Computed values

hybrid DFT (HSE06) run on triclinic ordered CaZrSn0.25Ge1.75O7 (P1) finished: calculated electronic band gap = 5.6 eV